Crystal & Case & Method & Remark & Result \\
\hline
β-Si$_{3}$N$_{4}$(0001) covered with NH$_{2}$ (6.0 nm⁻²) and NH (6.0 nm⁻²) & band of the antisymmetric Si-H stretch of SiH2 bonded to I and N (one mode per cell) at the reacting site after the step N-H* + SiH2I2 → N-SiH2I* + HI, 1.5 nm² surface cell & DFT (PBEsol) & not checked against measurements; the product may have lower forms; rough, from few k-points & IR intensity per cell summed over both in-plane directions 120 km/mol \\
dried amorphous SiO$_{2}$ with strained, exposed Si sites and 1.4 free OH/nm² & band of the bend of OH bonded to Si (mixed with the Si-O stretch of OH bonded to Si; the lower in wavenumber of 2 such; one mode per cell), 1.5 nm² surface cell & r2SCAN+rVV10 & not checked against measurements; one small patch, and a learned potential made the glass & infrared intensity per cell for polarization perpendicular to the surface 12 km/mol \\
clean (2 × 1) Si(001) surface & band of the Si-P stretch of PH2 bonded to Si (mixed with the motion of the slab's own bonds; one mode per cell) at the reacting site after the step PH3(g) → PH2* + H* (at the two atoms of one dimer (bare Si and bare Ge)), 2.4 nm² surface cell & rev-vdW-DF2 & not checked against measurements; the product may have lower forms & infrared intensity per cell for polarization perpendicular to the surface 2.3 km/mol \\
hydroxylated ($\bar{1}$11) surface of monoclinic HfO$_{2}$ with 2.3 terminal OH/nm² and 2.3 bridging OH/nm² & band of the Hf-Cl stretch of Cl bonded to Hf (one mode per cell) at the reacting site after the step (O)2HfCl2* + H2O → (O)2HfCl(OH)* + HCl (earlier: HfCl4 binds at O-H and loses Cl as HCl, then the grafted group loses Cl as HCl to another O-H), 1.3 nm² surface cell & DFT (PBEsol) & not checked against measurements; the product may have lower forms; less sure, as it couples to atoms that were held; rough, from few k-points & IR intensity per cell summed over both in-plane directions 200 km/mol \\
bare AlN(10-10) & band of the antisymmetric Si-C stretch of CH3 bonded to Si (mixed with the rock of CH3 bonded to Si; one mode per cell) at the reacting site after the step SiMe3(NMe2) → SiMe3* + NMe2*, 0.9 nm² surface cell & r2SCAN+rVV10 & not checked against measurements; the product may have lower forms & infrared intensity per cell for polarization perpendicular to the surface 0.0 km/mol \\
H-passivated Ge(100)-2×1 surface made up of H–Ge–Ge–H dimers & band of the Ge-Si stretch of Si bonded to three C and Ge (mixed with the motion of the slab's own bonds; one mode per cell) at the reacting site after the step Ge-H* + SiMe3(NMe2) → Ge-SiMe3* + HNMe2, 1.3 nm² surface cell & DFT (PBEsol) & not checked against measurements; the product may have lower forms; rough, from few k-points & IR intensity per cell summed over both in-plane directions 10 km/mol \\
Al$_{2}$O$_{3}$(0001) (α phase, bare surface) & band of the umbrella of CH3 bonded to N (2 modes per cell) at the reacting site after the step SiMe3(NMe2) → SiMe3* + NMe2*, 1.4 nm² surface cell & DFT (PBEsol) & not checked against measurements; the product may have lower forms; rough, from few k-points & IR intensity per cell summed over both in-plane directions 22 km/mol \\